DFT results

LDA run on chalcopyrite CdSnSb2 finished: ΔEf = 0.00 eV per atom
SG4 run on tetragonal Pt5Ag4 (I4/mmm) finished: ΔEf = 0.04 eV per atom
HSE run on orthorhombic ordered Hf0.5Zr0.5N (Pmma) (remark: doubtful: it includes the strain energy of another functional's geometry) finished: ΔEf = -1.78 eV per atom
rev-vdW-DF2 run on hexagonal ScVB4 (P6/mmm) finished: ΔEf = -0.87 eV per atom
vdW-DF run on ZrPtSe3Te (P3m1) finished: ΔEf = -0.87 eV per atom
HSE run on tetragonal BaPd2P2 (P4/mmm) finished: ΔEf = -0.98 eV per atom
vdW-DF-C09 run on Ir2PtNi (Pmmm) finished: ΔEf = 0.08 eV per atom
r²SCAN run on orthorhombic ruthenium diboride (Pmmn) finished: ΔEf = -0.31 eV per atom